First-principles data

## Co (P63/mmc, #194), randomly distributed N interstitials, defect-to-lattice-site ratio 3.1:100, initial spin moments aligned parallel
LDA on PBEsol geometries results
mean size of an atom's magnetic moment: 1.40 μB
largest size of an atom's magnetic moment: 1.63 μB